First-principles data

PBE+D3(BJ) run on ordered Mg0.5Cd0.5I2 in C2/m, 2D sheet, 1-layer finished: theoretical bandgap = 2.30 eV